Task: estimate the HSE06 result for Be2Sn2P2BiSb [P1, triclinic].
Answer: energy relative to the composition-weighted average of BeSnPBi and BeSnPSb in their Cc forms 1.166 meV atom⁻¹